According to r2SCAN on HSE06 geometries, Mg on Si's site in diamond cubic Si [Fd-3m] (charge 0, spin 1, about C3v symmetry, nucleus: Si with 4 Si at 2.35 to 2.36 Å, 5.81 Å from the atom with the most spin, mean of 6 alike) has a net spin on the atom (in its Voronoi cell) of 0.016 electrons.